According to GGA-PBEsol, Pd_3 cluster on TiN(111) with O at 100% of the next-layer N sites (unreacted adsorbed state) (remark: the same calculation in r2SCAN+rVV10 missed its lab check; an idealized termination) has a heaped or upright form energy, taken relative to the flat-lying form of 0.21 eV.
At the r2SCAN+rVV10 level, the etch step (*N)2(*NH)SiF + HF(g) + NH3(g) → (*N)2SiF2 + *NH2 + NH3(g) (HF breaking the Si-N back bond (to *NH), with NH3 as the proton's relay) on amorphous Si$_3$N$_4$ surface terminated with 4.3 NH$_2$ and 4.3 NH per nm² (Si site, starting coordination 1 F (1.61 Å) + 3 N (1.70, 1.78, 1.82 Å), rupture of the 1.70 Å bond, lateral cell area 1.16 nm²) (remark: not checked against measurements; one patch of a glass that a learned potential made; one site of one small amorphous model; other bonds change too; the surface is metastable, as it has a lower form) shows a reaction energy ΔE at the most favourable site found (isolated reactants to isolated products) of 1.04 eV.
At the r2SCAN+rVV10 level, the band of the S-H stretch of weakly hydrogen-bonded SH bonded to Ge (the higher in wavenumber of 2 such; one mode per cell) at the reacting site after the step S-H* + Hf(NMe2)4 → S-Hf(NMe2)3* + HNMe2 on Ge(100)-(2×1):H,SH (one of each per dimer, SH at the same end of every dimer in a row) (computational cell 1.3 nm² in area) (remark: not checked against measurements; the product may have lower forms) shows an out-of-plane IR intensity per cell of 0.0 km/mol.
According to rev-vdW-DF2, SiIOCH(CH$_2$N(CH$_3$)$_2$)(CH$_3$) adsorbed on NiSi(010) with mixed Ni/Si termination (lattice axes ordered b < a < c) (remark: some starts fell apart, so it may be short-lived) has a shortest N-Si distance (adsorbate N, surface Si) of 2.16 Å, a shortest bond from adsorbate Si to surface Si of 2.31 Å, a shortest I-Ni distance (adsorbate I, surface Ni) of 2.75 Å, a C–C bond distance in the adsorbate of 1.52 Å, a longest carbon-nitrogen bond length in the adsorbate of 1.51 Å and an intramolecular C–O bond length of the adsorbed species of 1.43 Å.